First-principles data

CsPbBr3 in I4/mcm, #140, +1.6% biaxial strain in the (110) plane / r²SCAN / strain energy E_s 3.066 meV atom⁻¹ / mean biaxial stress (tension positive) 0.731 GPa
Cd3Hg2Zn3S8 in P3m1, -3% biaxial strain in the (0001) plane / r²SCAN / strain energy E_s 13.66 meV atom⁻¹ / mean biaxial stress (tension positive) -3.219 GPa
Zn3S2Se in R3m, #160, +3% biaxial strain in the (0001) plane / LDA / strain energy E_s 15.84 meV atom⁻¹ / mean biaxial stress (tension positive) 4.044 GPa
wurtzite ZnTe in P63mc, +1.12% shear strain between [1-100] and [11-20] / bond-order (force field) / strain energy E_s 0.227 meV atom⁻¹ / τ_shear 0.237 GPa